Compound & Symmetry & System & Method & Remark & Result \\
\hline
LiAuNb & Cmme & at 9 gigapascals & r²SCAN & without LO-TO splitting & maximum zone-center phonon frequency (no LO-TO splitting) 481 cm^-1 \\
CuCa & Cmcm & cell parameters taken from SrCu & r²SCAN & - & lowest q = 0 optical phonon frequency ν_opt (minus sign if imaginary) 96.81 cm^-1; electron-phonon mass enhancement parameter λ 0.275; 300 K electron mean free path 13.62 nm \\
SnSc2O5 & Cmc21 & - & MACE-MPA-0 (machine-learned potential) & - & ΔH_f -2.85 eV atom⁻¹ \\
hexagonal Pt2Si & - & - & HSE06 & - & electronic density of states near the Fermi level (within about 0.2 eV) 0.158 states/eV per atom \\
Zn2FeMnY4C2 & I4/mmm & - & LDA & doubtful: it includes the strain energy of another functional's geometry & ΔH_mix relative to Y2FeZnC (P4/mmm) and Y2MnZnC (P4/mmm) -5.494 meV/atom \\
YHfN2 & R-3m & - & r²SCAN & - & volume per atom 12.9 Å3/atom \\
Ru2YB2 & I4/mmm & - & HSE06 & - & calculated E_g 0.00 eV \\
LuTaO4 & Cmc21 & - & LDA & - & calculated minimum direct energy gap 3.707 eV \\